## Si-site Al at the commensurate tetragonal MoSi2(110)/TiN(111) heterointerface, Ti-terminated on the TiN side, A = 0.71 nm² per solute, coincidence lattice of 4:9 surface meshes, azimuthal rotation 0.1°, TiN strained by 0.9% and 0.6%
DFT (r2SCAN) results
remark: not checked against measurements; an idealized interface, with no sites tried inside the TiN; the conductor would break within itself first
fracture-surface segregation energy of a substitutional solute relative to bulk MoSi2, solute on the MoSi2 side (negative if bound): -0.27 eV